Calculated properties

With transition-state theory on PBEsol with r2SCAN+rVV10's prefactor, we obtain for a single Ge adatom on Cu(100) (remark: the same calculation in r2SCAN+rVV10 missed its lab check on barriers; the prefactor is assumed, and may be tenfold off) an atomic exchange rate per path, adatom with surface atom, at 25 °C of 0.48 s⁻¹, an atomic exchange rate per path, adatom with surface atom, at 100 °C of 190 s⁻¹, an atomic exchange rate per path, adatom with surface atom, at 250 °C of 170000 s⁻¹ and an atomic exchange rate per path, adatom with surface atom, at 400 °C of 7.5e+06 s⁻¹.